intermetallic Fe$_5$CoRh$_2$ (space group I4/mmm, No. 139), (001) in-plane biaxial strain of -2.25%
functional: HISS
net magnetic moment μ: 2.39 Bohr magnetons per atom

intermetallic TiCoNi (space group I4mm, No. 107), at p = 7.5 GPa
functional: DFT (PBEsol)
net magnetic moment μ: 0.25 Bohr magnetons per atom